Calculated properties

When a stack of Al-doped HfO2/SiO2 on Si(001) (interface 4, the lower (001) face of Si against SiO2) is calculated with HISS (remark: one small model of the interface; the same calculation in HSE06 missed its lab check), the valence band offset, E_VBM(Si) − E_VBM(a-SiO₂) is 4.32 eV and the conduction band offset (CBO) of amorphous SiO₂ relative to Si, positive if the amorphous SiO₂ CBM is higher is 2.81 eV.

When interstitial Cr inside the layer in free-standing monolayer 2H-MoTe2 is calculated with dielectric-dependent range-separated hybrid r2SCAN (remark: such values missed their lab check), the (2+/+) level relative to the valence band maximum is -0.04 eV, the (2+/+) level's depth below the conduction band minimum is 1.94 eV, the ε(+2/+1) − E_vac is -5.44 eV, the (+/0) level relative to the valence band maximum is 0.68 eV, the (+/0) level's depth below the conduction band minimum is 1.23 eV and the ε(+1/0) − E_vac is -4.72 eV.

When a single gas-phase pair of neutral K and Ir atoms (unrestricted formalism, lowest electronic state obtained) is calculated with scalar-relativistic r2SCAN, the N_α − N_β at R = 0.3 Å is 0.00, the N_α − N_β at R = 0.35 Å is 0.00, the N_α − N_β at R = 0.4 Å is 0.00, the N_α − N_β at R = 0.45 Å is 0.00, the N_α − N_β at R = 0.5 Å is 0.00 and the N_α − N_β at R = 0.6 Å is 0.00.

When the band of the Ge-H stretch of GeH bonded to Ge and two Si (one mode per cell) at the reacting site after the step SnH4(g) → SnH3* + H* (at the two atoms of one dimer (bare Ge and bare Ge)) on Si(001)-(2×1) slab with the remaining surface sites passivated by hydrogen (cell covering 2.4 square nanometres) is calculated with GGA-PBEsol (remark: the product may have lower forms), the harmonic normal-mode frequency is 2009 cm-1.